Simulation summary

According to DFT (r2SCAN), L21 Co2FeIn has a total magnetic moment per atom of 1.38 μ_B/atom.

At the AM05 level, Cr2MnMo (space group R-3m) (remark: doubtful) shows a total magnetic moment per atom of 0.07 μ_B/atom.

At the OFR2 level, BaCoOS (space group P2_1/m) shows a total magnetic moment per atom of 0.00 μ_B/atom.

According to WC, FeAu2Sb (space group I4/mmm) (remark: not the ground state) has a total magnetic moment per atom of 0.69 μ_B/atom.